When W3Mo3SnGe (space group R3) is calculated with HISS, the DOS within ~0.2 eV of EF is 0.406 states/eV per atom.
We ran DFT-PBEsol on CaSnZn (space group C2/m, no. 12) and found that its DOS within ~0.2 eV of EF is 0.380 states/eV per atom, its polycrystalline shear modulus in the Voigt-Reuss-Hill approximation is 27.38 GPa, its Young's modulus (Voigt–Reuss–Hill average) is 69.65 GPa, its polarization-averaged intraband plasma energy is 3.526 eV, its ⟨ρλ⟩ (orientational average) is 22.73 10⁻¹⁶ Ω m² and its ν_VRH is 0.272.